DFT results

According to HSE06, the neutral V<sub>Cl</sub> defect in Cs<sub>2</sub>TlMnCl<sub>6</sub> (Fm-3m, #225) (40 atoms per supercell) has a density of states within about 0.4 eV of the Fermi energy of 0.084 states/eV per atom, a spin polarisation of the electronic states near the Fermi level of 86.81 %, a net μ<sub>spin</sub> per cell of 17 μB and a highest spin magnetic moment among all atomic sites of 4.404 μB.

According to r2SCANh, the Cd<sub>In</sub> defect in Tl<sub>3</sub>In<sub>2</sub>I<sub>5</sub> (C2/m, #12) (1 in every 6 substituted) (remark: doubtful) has a computed largest E<sub>g</sub> near the Fermi energy of 0.976 eV.

At the PBEsol level, the S<sub>F</sub> defect in Sr<sub>2</sub>CN<sub>2</sub>F<sub>2</sub> (P-3m1, #164) (1 in every 8 substituted) shows a net μ<sub>spin</sub> per cell of 1 μB and a highest spin magnetic moment among all atomic sites of 0.353 μB.

At the BEEF-vdW level, the neutral V<sub>Bi</sub> defect in La<sub>4</sub>BiAs<sub>2</sub>Te (P2/m, #10) (32 atoms per supercell) shows a density of states within about 0.4 eV of the Fermi energy of 0.540 states/eV per atom.

At the r2SCAN+D3(BJ) level, Ca<sub>2</sub>RhPt<sub>3</sub> (R-3m, #166) shows a density of states within about 0.4 eV of the Fermi energy of 0.477 states/eV per atom.

According to v2-sregTM, a neutral Cd vacancy in CdZn2Se3 (I-4m2) (30-atom cell) has a computed largest E<sub>g</sub> near the Fermi energy of 1.400 eV and a computed gap between the highest occupied and lowest unoccupied levels of 0.000 eV.

According to AM05, MgPb<sub>3</sub>S<sub>2</sub>Se<sub>2</sub> (R-3m, #166) (remark: doubtful: it includes the strain energy of another functional's geometry) has a formation energy per atom of -0.72 eV/atom.

According to HSE06, the neutral O<sub>i</sub> defect in Ti<sub>5</sub>Te (Cmmm, #65) (Ti-rich limit, 36-atom supercell) (remark: doubtful: it includes the strain energy of another functional's geometry) has an E<sub>f</sub> of -5.10 eV.

According to PBEsol, Ti<sub>2</sub>NbSn (Cmcm, #63) has a density of states within about 0.2 eV of the Fermi energy of 0.905 states/eV per atom.

According to HISS, a (001) slab of CuBiO<sub>3</sub> (P2<sub>1</sub>/c, #14) (12.6 Å slab) has a computed electronic band gap of 2.33 eV.

At the HSE06 level, a (110) slab of VGeO<sub>4</sub> (I4<sub>1</sub>md, #109) (8.9 Å slab) shows an E<sub>surf</sub> of 0.98 J/m2.

At the OFR2 level, As substituting for Si (next to 1 Hf, 5 Si, 1 Ta and 3 V) in HfTaVSi6 (P2) (1 in 24) shows a density of states within about 0.4 eV of the Fermi energy of 0.300 states/eV per atom.

According to r2SCAN, La<sub>3</sub>NbO<sub>7</sub> (C222<sub>1</sub>, #20) has an a-axis length of 7.771 Å, a cell parameter along the b axis of 11.05 Å and a lattice constant c of 7.825 Å.

At the HSE06 level, Li substituting for Pt (site 2 of 2) in D022 VPt3 (I4/mmm) (1 in 24) shows a density of states within about 0.4 eV of the Fermi energy of 0.501 states/eV per atom, a spin polarisation of the electronic states near the Fermi level of 27.28 %, a net μ<sub>spin</sub> per cell of 9.953 μB and a highest spin magnetic moment among all atomic sites of 1.895 μB.

At the r2SCAN level, the neutral V<sub>Se</sub> defect in Cd<sub>4</sub>MnSe<sub>4</sub>Te (I-4, #82) (30-site supercell, all Δμ = 0 relative to the elemental phases) shows an E<sub>f</sub> of 3.16 eV.

At the r2SCAN level, BeHg<sub>2</sub>Te<sub>3</sub> (Cmc2<sub>1</sub>, #36) shows a cell volume per atom of 30.4 Å³ per atom.